ZnZr2 (I4/mmm) by r2SCAN+rVV10 => G 44 GPa, modulus of elasticity 116 GPa
Ca6OSi2 (P2_1/c) by r2SCAN meta-GGA => G 31 GPa, modulus of elasticity 72 GPa
LaO6SbZr (P312) by r2SCAN meta-GGA => G 55 GPa, modulus of elasticity 146 GPa
HfAl4C4 (P-3m1) by DFT-LDA => G 129 GPa, modulus of elasticity 316 GPa
N3Sc2Ti (P-3m1) by r2SCAN+rVV10 => G 190 GPa, modulus of elasticity 452 GPa
Co5Ga4Mn (P4/mmm) by r2SCAN meta-GGA => G 92 GPa, modulus of elasticity 235 GPa
O8Sr6V (Fm-3m) by r2SCAN meta-GGA => G 60 GPa, modulus of elasticity 149 GPa
Cs2O3Sn2 (Pnma) by r2SCAN meta-GGA => G 8 GPa, modulus of elasticity 20 GPa